## the reaction Cu(dmap)2* + H* → Cu(dmap)* + Hdmap* on Cu(111), Hdmap: 1-dimethylamino-2-propanol, dmap: 1-dimethylamino-2-propoxide
optB88-vdW//rev-vdW-DF2 results
remark: the same calculation in rev-vdW-DF2 missed its lab check; the saddle is only one stage's, and another may be higher; DFT didn't follow the whole path
activation barrier from the separately adsorbed reactants: 0.77 eV